Computed values

LaIrSn2 in Cmcm | r2SCAN meta-GGA | electrons per atom (filled shells, La 5d) 2.2 | band centre from the Fermi level (filled shells, La 5d) -2.70 eV | electrons per atom (filled shells, La 4f) 0.2 | band centre from the Fermi level (filled shells, La 4f) -1.90 eV | electrons per atom (filled shells, Ir 5d) 8.1 | band centre from the Fermi level (filled shells, Ir 5d) -2.76 eV
Sr3Al2TiO8 in P-3m1 | r2SCAN meta-GGA | electrons per atom (filled shells, Al 3p) 0.7 | band centre from the valence band top (filled shells, Al 3p) -3.09 eV | electrons per atom (filled shells, Ti 3d) 2.0 | band centre from the valence band top (filled shells, Ti 3d) -3.96 eV | electrons per atom (filled shells, O 2p) 5.2 | band centre from the valence band top (filled shells, O 2p) -2.38 eV
IrIn6 in P4/mmm | r2SCAN meta-GGA | electrons per atom (filled shells, Ir 5d) 8.2 | band centre from the Fermi level (filled shells, Ir 5d) -2.65 eV | electrons per atom (filled shells, In 5s) 1.2 | band centre from the Fermi level (filled shells, In 5s) -5.12 eV | electrons per atom (filled shells, In 5p) 1.8 | band centre from the Fermi level (filled shells, In 5p) -3.81 eV
rhombohedral NiSc2SnO6 in R3 | r2SCAN+U | electrons per atom (filled shells, Ni 3d) 8.2 | band centre from the valence band top (filled shells, Ni 3d) -2.23 eV | electrons per atom (filled shells, Sc 3d) 1.2 | band centre from the valence band top (filled shells, Sc 3d) -2.67 eV | electrons per atom (filled shells, Sn 5s) 0.6 | band centre from the valence band top (filled shells, Sn 5s) -6.35 eV
monoclinic Zr5Ti2In5 in C2/m | r2SCAN meta-GGA | electrons per atom (filled shells, In 5p) 2.3 | band centre from the Fermi level (filled shells, In 5p) -2.61 eV
cubic HfCo3B in Pm-3m | r2SCAN meta-GGA | electrons per atom (filled shells, Hf 5d) 3.0 | band centre from the Fermi level (filled shells, Hf 5d) -3.12 eV | electrons per atom (filled shells, Co 3d) 7.9 | band centre from the Fermi level (filled shells, Co 3d) -2.31 eV | electrons per atom (filled shells, B 2p) 2.8 | band centre from the Fermi level (filled shells, B 2p) -4.85 eV
tetragonal CeHgV2O8 in I-4m2 | r2SCAN meta-GGA | electrons per atom (filled shells, Ce 5d) 1.3 | band centre from the valence band top (filled shells, Ce 5d) -2.80 eV | electrons per atom (filled shells, Ce 4f) 0.8 | band centre from the valence band top (filled shells, Ce 4f) -1.42 eV | electrons per atom (filled shells, Hg 5d) 9.9 | band centre from the valence band top (filled shells, Hg 5d) -4.13 eV
orthorhombic CuPdIrS4 in Imma | r2SCAN meta-GGA | electrons per atom (filled shells, Cu 3d) 9.6 | band centre from the Fermi level (filled shells, Cu 3d) -2.45 eV | electrons per atom (filled shells, Pd 4d) 8.6 | band centre from the Fermi level (filled shells, Pd 4d) -4.30 eV | electrons per atom (filled shells, Ir 5d) 7.5 | band centre from the Fermi level (filled shells, Ir 5d) -3.09 eV
C4H4CoN2O6V2 in C2/c | r2SCAN+rVV10 | electrons per atom (filled shells, Co 3d) 7.1 | band centre from the valence band top (filled shells, Co 3d) -2.21 eV | electrons per atom (filled shells, V 3d) 2.9 | band centre from the valence band top (filled shells, V 3d) -4.68 eV | electrons per atom (filled shells, C 2p) 2.4 | band centre from the valence band top (filled shells, C 2p) -6.07 eV
tetragonal La5Si4 in P41212 | r2SCAN meta-GGA | electrons per atom (filled shells, La 5d) 2.1 | band centre from the Fermi level (filled shells, La 5d) -1.83 eV | electrons per atom (filled shells, La 4f) 0.1 | band centre from the Fermi level (filled shells, La 4f) -1.39 eV | electrons per atom (filled shells, Si 3p) 2.9 | band centre from the Fermi level (filled shells, Si 3p) -2.06 eV
monoclinic La(SeO3)2 in P21/c | r2SCAN meta-GGA | electrons per atom (filled shells, O 2p) 4.8 | band centre from the valence band top (filled shells, O 2p) -2.46 eV
monoclinic Y4N2S3 in C2/m | r2SCAN meta-GGA | electrons per atom (filled shells, Y 4d) 1.6 | band centre from the valence band top (filled shells, Y 4d) -2.27 eV | electrons per atom (filled shells, N 2p) 4.1 | band centre from the valence band top (filled shells, N 2p) -1.20 eV | electrons per atom (filled shells, S 3p) 4.8 | band centre from the valence band top (filled shells, S 3p) -2.57 eV
monoclinic La2Pt6Sb in C2/m | r2SCAN meta-GGA | electrons per atom (filled shells, Sb 5s) 1.4 | band centre from the Fermi level (filled shells, Sb 5s) -10.83 eV | electrons per atom (filled shells, Sb 5p) 3.2 | band centre from the Fermi level (filled shells, Sb 5p) -4.78 eV
rhombohedral LaEu3Al8 in R3m | r2SCAN meta-GGA | electrons per atom (filled shells, La 5d) 2.4 | band centre from the Fermi level (filled shells, La 5d) -2.01 eV | electrons per atom (filled shells, La 4f) 0.2 | band centre from the Fermi level (filled shells, La 4f) -1.18 eV | electrons per atom (filled shells, Eu 5d) 1.9 | band centre from the Fermi level (filled shells, Eu 5d) -2.33 eV
orthorhombic RbAs in P212121 | r2SCAN+rVV10 | electrons per atom (filled shells, Rb 4p) 6.0 | band centre from the valence band top (filled shells, Rb 4p) -12.15 eV | electrons per atom (filled shells, As 4s) 1.7 | band centre from the valence band top (filled shells, As 4s) -10.14 eV | electrons per atom (filled shells, As 4p) 3.9 | band centre from the valence band top (filled shells, As 4p) -2.11 eV
tetragonal BaSr3Ti4O12 in P4/mmm | r2SCAN meta-GGA | electrons per atom (filled shells, Ba 5p) 5.9 | band centre from the valence band top (filled shells, Ba 5p) -10.13 eV | electrons per atom (filled shells, Ti 3d) 2.0 | band centre from the valence band top (filled shells, Ti 3d) -3.30 eV | electrons per atom (filled shells, O 2p) 5.1 | band centre from the valence band top (filled shells, O 2p) -2.23 eV
trigonal KAgTcBr6 in P-31c | r2SCAN+rVV10 | electrons per atom (filled shells, K 3p) 6.0 | band centre from the valence band top (filled shells, K 3p) -12.68 eV | electrons per atom (filled shells, Ag 4d) 9.9 | band centre from the valence band top (filled shells, Ag 4d) -1.87 eV | electrons per atom (filled shells, Tc 4d) 5.3 | band centre from the valence band top (filled shells, Tc 4d) -3.17 eV
Y2VIr4Si3 in P-4m2 | r2SCAN meta-GGA | electrons per atom (filled shells, Si 3p) 2.9 | band centre from the Fermi level (filled shells, Si 3p) -4.27 eV
ThRh2Cd in P4/mmm | r2SCAN meta-GGA | electrons per atom (filled shells, Th 6d) 2.9 | band centre from the Fermi level (filled shells, Th 6d) -3.77 eV | electrons per atom (filled shells, Th 5f) 0.7 | band centre from the Fermi level (filled shells, Th 5f) -2.88 eV | electrons per atom (filled shells, Rh 4d) 8.4 | band centre from the Fermi level (filled shells, Rh 4d) -3.10 eV
rhombohedral Y4Pd3 in R-3m | r2SCAN meta-GGA | electrons per atom (filled shells, Y 4d) 2.0 | band centre from the Fermi level (filled shells, Y 4d) -2.13 eV | electrons per atom (filled shells, Pd 4d) 9.3 | band centre from the Fermi level (filled shells, Pd 4d) -3.60 eV
monoclinic NaPb2NpO6 in P21/c | r2SCAN meta-GGA | electrons per atom (filled shells, Pb 6s) 1.8 | band centre from the valence band top (filled shells, Pb 6s) -5.34 eV | electrons per atom (filled shells, Pb 6p) 0.9 | band centre from the valence band top (filled shells, Pb 6p) -2.81 eV | electrons per atom (filled shells, Np 6d) 1.8 | band centre from the valence band top (filled shells, Np 6d) -3.86 eV
triclinic BaCo4InO7 in P1 | r2SCAN+U | electrons per atom (filled shells, Ba 5p) 5.9 | band centre from the valence band top (filled shells, Ba 5p) -12.09 eV | electrons per atom (filled shells, Co 3d) 7.1 | band centre from the valence band top (filled shells, Co 3d) -3.32 eV | electrons per atom (filled shells, In 5s) 0.5 | band centre from the valence band top (filled shells, In 5s) -5.95 eV
tetragonal Ba2RhPtGe in P4/nmm | r2SCAN meta-GGA | electrons per atom (filled shells, Ba 5p) 6.0 | band centre from the Fermi level (filled shells, Ba 5p) -13.80 eV | electrons per atom (filled shells, Rh 4d) 8.4 | band centre from the Fermi level (filled shells, Rh 4d) -2.89 eV | electrons per atom (filled shells, Pt 5d) 9.5 | band centre from the Fermi level (filled shells, Pt 5d) -2.70 eV
tetragonal Ca2SiO3Cl2 in I4/m | r2SCAN meta-GGA | electrons per atom (filled shells, Si 3p) 0.9 | band centre from the valence band top (filled shells, Si 3p) -4.49 eV | electrons per atom (filled shells, O 2p) 5.3 | band centre from the valence band top (filled shells, O 2p) -2.56 eV | electrons per atom (filled shells, Cl 3p) 5.8 | band centre from the valence band top (filled shells, Cl 3p) -1.25 eV